{"compound": "CoSe", "space_group": "P6_3/mmc, no. 194", "method": "LAK", "theoretical E_gap [eV]": 0.00}
{"compound": "wurtzite BN", "method": "WC", "theoretical E_gap [eV]": 5.02, "experimental value": "BN (phase not stated): band gap = 6.4 eV (300 K, indirect)"}
{"compound": "zincblende SiGe", "system": "pressure: 4 GPa", "method": "GW (G0W0 from LDA)", "theoretical E_gap [eV]": 0.91, "experimental value": "Si0.5Ge0.5 (alloy, amorphous): optical gap = 1.43 eV (film, hydrogenated a-Si,Ge:H, about 50 at.% Ge, magnetron sputtered, Tauc plot)"}
{"compound": "Ba4SnZr5O15", "space_group": "Cmmm, no. 65", "method": "PBE", "theoretical E_gap [eV]": 3.10}
{"compound": "half-Heusler TiCoAs", "space_group": "F-43m", "system": "at 10 GPa", "method": "GW (G0W0 from PBE)", "theoretical E_gap [eV]": 1.59}
{"compound": "PbZn4S5", "space_group": "R3m, no. 160", "method": "PBE", "theoretical E_gap [eV]": 0.72}
{"compound": "MgHg3ZnTe5", "space_group": "Imm2, no. 44", "method": "PBE+D4", "remark": "doubtful: the gap is so narrow that the bands may be crossed or inverted", "theoretical E_gap [eV]": 0.14}
{"compound": "Na4TeO5", "space_group": "P-1, no. 2", "system": "pressure: 8 GPa", "method": "PBEsol+D3(BJ)", "theoretical E_gap [eV]": 2.30}